{"formula": "corundum (Al2O3)", "case": "Pt_Al defect, charge -2, spin 1/2, about C1 symmetry, nucleus: O with 3 Al at 1.76 to 1.89 Å and 1 Pt at 2.02 Å, 2.02 Å from the atom with the most spin", "xc": "DD-PBE0 on HSE06 geometries", "remark": "this charge is never the stable one", "isotropic ¹⁷O hyperfine coupling a [MHz]": -7.06, "axial ¹⁷O hyperfine coupling b (A∥ = a + 2b) [MHz]": -5.98, "quadrupole coupling eQVzz/h of ¹⁷O [MHz]": 1.71, "net spin on the atom (in its Voronoi cell) [electrons]": 0.036}
{"formula": "HfO2", "sg": "Pca21", "case": "Al on Hf's site next to Ta on Hf's site, charge -1, spin 1/2, about C1 symmetry, nucleus: O with 1 Ta at 2.04 Å and 2 Hf at 2.10 to 2.15 Å, 2.04 Å from the atom with the most spin", "xc": "HSE", "remark": "the electron may be partly the host's own", "isotropic ¹⁷O hyperfine coupling a [MHz]": 3.76, "axial ¹⁷O hyperfine coupling b (A∥ = a + 2b) [MHz]": -4.19, "quadrupole coupling eQVzz/h of ¹⁷O [MHz]": 2.71, "field-gradient asymmetry η": 0.13, "net spin on the atom (in its Voronoi cell) [electrons]": 0.045, "net p spin on the atom (in its PAW sphere) [electrons]": 0.006}
{"formula": "monoclinic ZrO2", "case": "Au_Zr defect, charge +2, spin 1/2, about C1 symmetry, nucleus: O with 1 Au at 2.07 Å and 3 Zr at 2.25 to 2.61 Å, 2.56 Å from the atom with the most spin", "xc": "DD-PBE0 on HSE06 geometries", "isotropic ¹⁷O hyperfine coupling a [MHz]": -10.8, "axial ¹⁷O hyperfine coupling b (A∥ = a + 2b) [MHz]": -10.2, "quadrupole coupling eQVzz/h of ¹⁷O [MHz]": -8.14, "net spin on the atom (in its Voronoi cell) [electrons]": 0.061}
{"formula": "ordered Hf0.5Zr0.5O2", "sg": "Pc", "case": "(Y_Zr + F_O) complex, polar orthorhombic phase, Hf and Zr in alternate (001) planes, charge +1, spin 1/2, on the O site with 1 Hf and 2 Zr at a mean 2.11 Å, about C1 symmetry, nucleus: O with 2 Hf at 2.05 to 2.29 Å and 1 Zr at 2.17 Å, 2.39 Å from the atom with the most spin", "xc": "DD-PBE0 on HSE06 geometries", "remark": "a lower, rearranged state exists", "isotropic ¹⁷O hyperfine coupling a [MHz]": -31.9, "axial ¹⁷O hyperfine coupling b (A∥ = a + 2b) [MHz]": -43.8, "quadrupole coupling eQVzz/h of ¹⁷O [MHz]": -4.36, "net spin on the atom (in its Voronoi cell) [electrons]": 0.268}
{"formula": "beta-Ga2O3", "sg": "C2/m", "case": "(Mg_Ga + Al_Ga) complex, charge 0, spin 1/2, on the Ga site with 6 O at a mean 2.00 Å and the Ga site with 6 O at a mean 2.00 Å, about C1 symmetry, nucleus: O with 1 Ga at 1.93 Å, 1 Al at 2.00 Å and 1 Mg at 2.17 Å, with the most spin", "xc": "HSE", "isotropic ¹⁷O hyperfine coupling a [MHz]": -52.6, "axial ¹⁷O hyperfine coupling b (A∥ = a + 2b) [MHz]": -127, "quadrupole coupling eQVzz/h of ¹⁷O [MHz]": -13.9, "field-gradient asymmetry η": 0.43, "net spin on the atom (in its Voronoi cell) [electrons]": 0.857, "net s spin on the atom (in its PAW sphere) [electrons]": 0.013}